ZrRh7 (Fm-3m); DFT (r2SCAN); absorptive part of the interband relative permittivity at 3 eV: 17; absorptive part of the interband relative permittivity at 5 eV: 9.2
BaPd2Al3 (Cmcm); DFT (r2SCAN); absorptive part of the interband relative permittivity at 3 eV: 11; absorptive part of the interband relative permittivity at 5 eV: 5.8